## strontium gallium germanate (Sr3Ga2Ge4O14) (space group C2), temperature: 300, mass of: Sr, mass: 40.1
Boltzmann equation in PET-MAD, on a structure that the potential relaxed and DFT didn't, with Sr's mass set to 40.1 results
κC/(κP + κC) at T = 300 K (MLIP-based phonon BTE, mass substitution on one element): 28.36 %
Γ_4ph/Γ_total of heat-carrying modes (300 K, MLIP-based BTE, modified mass for one element): 9.8 %
phonon MFP at 50% κL accumulation at 300 K from the MLIP-based BTE with the atomic mass of one element modified: 7.0 nm
a-axis phonon thermal conductivity κph at T = 300 K (Boltzmann transport, machine-learned force field, one element's mass artificially changed): 2.21 W/(m·K)
lattice thermal conductivity along the b axis at 300 K from the Boltzmann transport equation using a machine-learning potential with the atomic mass of one element changed: 1.40 W/(m·K)
lattice thermal conductivity along the c axis at 300 K (BTE, machine-learning potential) with the atomic mass of one element changed: 2.53 W/(m·K)

## cadmium hydroxychloride (Cd(OH)Cl) (space group P-3m1)
r²SCAN+D4 results
magnetic moment: 0.00 μ_B/atom